MgSiN2 (P3m1)
functional: r2SCAN
remark: doubtful: it includes the strain energy of another functional's geometry
ΔH$_{f}$: -1.0 eV/atom

SrZrO$_{3}$ (strontium zirconium oxide) (P4mm)
functional: r2SCAN
remark: doubtful: it includes the strain energy of another functional's geometry
ΔH$_{f}$: -3.6 eV/atom
experiment: SrZrO3 (Pnma): formation enthalpy = -1767.3 kJ/mol (298 K)

GaTaC$_{2}$ (gallium tantalum carbide) (R3m)
functional: PBE
ΔH$_{f}$: 0.3 eV/atom

CoPt2NiV4 (Pm)
functional: LDA
remark: doubtful
ΔH$_{f}$: -0.3 eV/atom

TaNb$_{3}$O$_{8}$ (tantalum niobium oxide) (P2/m)
functional: PBEsol
ΔH$_{f}$: -2.6 eV/atom

Mo3ReS8 (P-6m2)
functional: r2SCAN
remark: doubtful: it includes the strain energy of another functional's geometry
ΔH$_{f}$: -0.8 eV/atom

Cd5MnSe2Te4 (Cm)
functional: MACE-MPA-0 (machine-learned potential)
ΔH$_{f}$: -0.5 eV/atom

RuAl$_{2}$B$_{6}$ (ruthenium aluminum boride) (R$\bar{3}$m), R$\bar{3}$m-ordered, unlike-pair fraction 42%
functional: PBE
ΔH$_{f}$: 0.0 eV/atom

Ge$_{6}$SSe$_{2}$Te$_{3}$ (C2/m)
functional: PET-OMat-S (machine-learned potential)
ΔH$_{f}$: -0.1 eV/atom

Cr$_{2}$WHfN$_{4}$ (chromium tungsten hafnium nitride) (P3m1)
functional: PW91
remark: doubtful: it includes the strain energy of another functional's geometry
ΔH$_{f}$: -0.8 eV/atom

intermetallic BaMg$_{2}$Al$_{2}$ (Cm)
functional: PBE
ΔH$_{f}$: -0.1 eV/atom

Li3Ag3Sn2 (Pmm2)
functional: PBE
ΔH$_{f}$: -0.3 eV/atom

CaZn3O4 (P3m1)
functional: PBEsol
ΔH$_{f}$: -1.8 eV/atom

Pb2TiHfO6 (Pmm2)
functional: TPSS
remark: doubtful: it includes the strain energy of another functional's geometry
ΔH$_{f}$: -2.5 eV/atom

CaMg$_{2}$Cl$_{6}$ (calcium magnesium chloride), freestanding sheet
functional: PW91
remark: doubtful: it includes the strain energy of another functional's geometry
ΔH$_{f}$: -2.1 eV/atom

Sn$_{2}$BiNbO$_{6}$ (tin bismuth niobium oxide) (Amm2)
functional: AM05
ΔH$_{f}$: -1.6 eV/atom